{"formula": "TiTaN₂", "sg": "I4₁/amd", "xc": "GGA-PBE", "ρ [g cm⁻³]": 10.45, "average nearest-neighbor distance ⟨d_NN⟩ [Å]": 2.149, "lattice parameter a [Å]": 4.339, "unit cell dimension c [Å]": 8.676, "minimum nearest-neighbour distance for Ti [Å]": 2.143}
{"formula": "Mn₅FeSn₂", "sg": "Amm2", "case": "ε = +2% along [010], all other strain components zero", "xc": "GGA-PBEsol", "near-Fermi-level density of states (DOS, window half-width ≈ 0.2 eV) [states/eV per atom]": 0.822, "spin polarization P close to the Fermi level [%]": 18.45, "maximum local spin moment [Bohr magnetons]": 1.671, "strain-induced change in total energy [meV atom⁻¹]": 4.357, "uniaxial normal stress (compression negative) [GPa]": 5.025}
{"formula": "ordered Hf₀.₂₅Ti₀.₇₅N", "sg": "C2/m", "case": "(001)-plane biaxial strain: +4.5%", "xc": "r²SCAN", "average volume per atom [Å^3/atom]": 10.7}
{"formula": "GaAl₂SbAs₂", "sg": "P3m1", "xc": "PET-OMAD-S (machine-learned potential)", "polycrystalline shear modulus in the Voigt-Reuss-Hill approximation [GPa]": 32.71, "modulus of elasticity (Hill average) [GPa]": 82.85, "elastic stiffness c11 [GPa]": 106.3, "elastic stiffness c12 [GPa]": 36.15, "elastic stiffness c13 [GPa]": 31.47, "elastic stiffness c33 [GPa]": 121.8}
{"formula": "VO₂", "sg": "P4₂/mnm", "case": "in the unit cell of SnO₂", "xc": "GGA-PBE", "near-Fermi-level density of states (DOS, window half-width ≈ 0.2 eV) [states/eV per atom]": 1.083, "spin polarization P close to the Fermi level [%]": 100, "maximum local spin moment [Bohr magnetons]": 1.228}
{"formula": "ordered GeSe₀.₅Te₀.₅", "sg": "Cm", "case": "+1.5% [010] uniaxial strain", "xc": "HSE06@PBE", "theoretical band gap E_g [eV]": 0.61}
{"formula": "SrPbSiGeO6", "sg": "Pmmm", "case": "-1.5% biaxial strain in the (001) plane", "xc": "PBE+D3(BJ)", "theoretical minimum direct band gap [eV]": 0.761}
{"formula": "WNbS₃Se", "sg": "Pm", "xc": "PBE+D3(BJ)", "remark": "doubtful", "near-Fermi-level density of states (DOS, window half-width ≈ 0.4 eV) [states/eV per atom]": 0.441}